SiO2 (P6222), +2% biaxial strain in the (0001) plane, other dimensions held by BKS (force field) -> strain energy Es 12.07 meV/atom, mean in-plane stress σ∥ (positive = tensile) 6.802 GPa